Compound	Space group	Method	Remark	Result
BaYNiO₄	#107	r²SCAN+U	-	plasma frequency 1.84 eV; rms Fermi velocity 3.38 ×10⁵ m/s; resistivity times mean free path 53.2 ×10⁻¹⁶ Ω m²; lowest plasma frequency 0.68 eV; highest plasma frequency 2.20 eV; resistivity times mean free path along best axis 37.6 ×10⁻¹⁶ Ω m²
Y₃Ir₂Au	#123	r2SCAN	-	reflectance (450 nm) 32 %; reflectance (550 nm) 45 %; reflectance (633 nm) 59 %; reflectance (650 nm) 60 %
Ba4CoTa10O30	Imm2	r²SCAN+U	-	magnetic moment 0.07 μB per atom
TlMn(BO₃)₂	#2	HSE06	-	computed band gap 3.03 eV
Sc₃PtGa₂Al₃	#189	r2SCAN	-	field gradient Vzz (Sc) -1.46 ×10²¹ V/m²; field gradient's asymmetry (Sc) 0.74; quadrupole coupling size (Sc) 7.75 MHz; highest NQR line (Sc) 1.56 MHz; field gradient Vzz (Ga) -4.58 ×10²¹ V/m²; field gradient's asymmetry (Ga) 0.00
La3Rh2B2N3	I4/mmm	r2SCAN	metallic, and in good metals electrons carry most of the heat	bulk over shear modulus 2.27; longitudinal sound speed 5.83 km/s; transverse sound speed 3.07 km/s; mean sound speed 3.43 km/s; Debye temperature 414 K; minimum lattice thermal conductivity 1.1 W/(m K)
U₂PtSb₄	#115	r²SCAN+rVV10	-	nearest neighbours (Pt–Sb) 2.64 Å; nearest neighbours (Sb–Sb) 3.10 Å; nearest neighbours (U–Pt) 3.12 Å
RbScPo₂	#166	r²SCAN+rVV10	-	energy above hull 0.0 meV/atom; cohesive energy 3.68 eV/atom; density 6.30 g/cm³; formation energy with spin-orbit coupling -1.101 eV/atom
Hf2ZrIr	Cmcm	r2SCAN	-	reflectance (450 nm) 49 %; reflectance (550 nm) 55 %; reflectance (633 nm) 54 %; reflectance (650 nm) 55 %
La₂BC	#12	r²SCAN+rVV10	-	elastic constant (C44) 28.6 GPa; elastic constant (C55) 11.2 GPa; elastic constant (C66) 3.8 GPa; elastic constant (C15) -2.0 GPa; elastic constant (C25) -1.7 GPa; elastic constant (C35) 13.1 GPa
MgV₄O₉	#85	r²SCAN+U	-	density 3.84 g/cm³
Ni₄CuSb	#12	r2SCAN	-	resistivity times mean free path along worst axis 12.4 ×10⁻¹⁶ Ω m²
KAu	#221	HSE06	-	computed band gap with spin-orbit coupling 0.00 eV
Li4SrBr6	Cmcm	r²SCAN + SOC	-	valence spin splitting 0.00 meV; valence spin splitting coefficient α 0.00 eV Å; conduction spin splitting 0.00 meV; conduction spin splitting coefficient α 0.00 eV Å
Sr₂Cu₂TeSeF₂	#99	HSE06	-	computed band gap 2.28 eV
Ti₆Ge₂As	#189	r2SCAN	-	mean Bader basin volume (Ti) 12.3 Å³; mean Bader basin volume (Ge) 24.2 Å³; mean Bader basin volume (As) 22.9 Å³